When B<sub>2</sub>NP [P-4m2] (-1.5% biaxial strain in the (110) plane) is calculated with mBEEF, the strain energy is 7.569 meV per atom and the avg. in-plane stress (+ = tension) is -9.127 GPa. We ran PET-MAD-S 1.6 (machine-learned potential) on alpha-PbO2-type GeO<sub>2</sub> [Pbcn] (+3% shear strain between [010] and [100]) and found that its strain energy is 4.429 meV per atom and its shear stress is 5.155 GPa. When Ga2Al2P3Sb [R3m] (+4.5% shear strain between [0001] and [1-100]) is calculated with DFT-LDA, the strain energy is 5.427 meV per atom and the shear stress is 1.805 GPa. We ran rev-vdW-DF2 on AlInS<sub>3</sub> [R3m] (+0.75% biaxial strain in the (0001) plane) and found that its strain energy is 0.920 meV per atom and its avg. in-plane stress (+ = tension) is 0.958 GPa. We ran hybrid DFT (HSE06) on CdZn3O4 [R3m] (-2.4% biaxial strain in the (11-20) plane) (remark: doubtful: two programs disagree under PBEsol) and found that its strain energy is 9.277 meV per atom. We ran PET-OMAD-S (machine-learned potential) on AlAgMg<sub>2</sub>Se<sub>4</sub> [I-42m] (+1.6% biaxial strain in the (001) plane) and found that its strain energy is 1.818 meV per atom and its avg. in-plane stress (+ = tension) is 0.675 GPa. We ran MACE-MPA-0 (machine-learned potential) on MgCaSeS [Amm2] (-1.2% uniaxial strain along [010]) and found that its strain energy is 0.676 meV per atom and its uniaxial normal stress (compression negative) is -0.743 GPa. When perovskite LuLaO<sub>3</sub> (-1% biaxial strain in the (001) plane) is calculated with DFT (PBEsol), the strain energy is 2.255 meV per atom and the avg. in-plane stress (+ = tension) is -2.547 GPa. We ran EAM (force field) on bcc Mo (+1.6% biaxial strain in the (111) plane) and found that its strain energy is 10.63 meV per atom and its avg. in-plane stress (+ = tension) is 6.746 GPa. We ran SCAN+rVV10 on IrAsTe [Pmn2<sub>1</sub>] (+1% biaxial strain in the (100) plane) and found that its strain energy is 3.820 meV per atom and its avg. in-plane stress (+ = tension) is 3.047 GPa. When SnPbSe<sub>2</sub> [P4/mmm] (+1.6% biaxial strain in the (001) plane) is calculated with BEEF-vdW, the strain energy is 5.162 meV per atom and the avg. in-plane stress (+ = tension) is 1.681 GPa. When ScBiS3 [R3c] (+1.6% uniaxial strain along [1-100], other dimensions held) is calculated with DFT (PBEsol), the strain energy is 1.888 meV per atom and the uniaxial normal stress (compression negative) is 1.600 GPa. When GaMg<sub>2</sub>Si [Amm2] (-2.25% uniaxial strain along [100], other dimensions held) is calculated with SevenNet-l3i5 (machine-learned potential), the strain energy is 2.751 meV per atom and the uniaxial normal stress (compression negative) is -2.029 GPa. When AlBN<sub>2</sub> [P3m1] (-0.5% biaxial strain in the (0001) plane) is calculated with PET-MAD-S 1.6 (machine-learned potential), the strain energy is 0.763 meV per atom and the avg. in-plane stress (+ = tension) is -3.017 GPa. When α-Li<sub>2</sub>O (+0.8% uniaxial strain along [110]) is calculated with PET-OMAD-S (machine-learned potential), the strain energy is 0.228 meV per atom and the uniaxial normal stress (compression negative) is 1.153 GPa. When xenotime-type LuPO<sub>4</sub> (+3% uniaxial strain along [001], other dimensions held) is calculated with PET-OMat-S (machine-learned potential), the strain energy is 11.27 meV per atom and the uniaxial normal stress (compression negative) is 9.886 GPa.